{"formula": "rhombohedral C", "sg": "R-3m", "case": "(0001) in-plane biaxial strain of -2%", "measured": "unstrained C (phase not stated): density 2.26 g/cm³ (293 K)", "xc": "rev-vdW-DF2", "unit-cell edge length a [Å]": 2.416, "c-axis length [Å]": 20.32, "mass density [g cm⁻³]": 2.331, "mean nearest-neighbour distance [Å]": 1.395, "shortest C–neighbor distance in the first coordination shell [Å]": 1.395, "longest center-to-vertex distance in the C coordination polyhedron [Å]": 1.395}